DFT results

We ran r2SCAN on K2 O2 Zn1 in No. 72 and found that its calculated energy gap is 2.67 eV.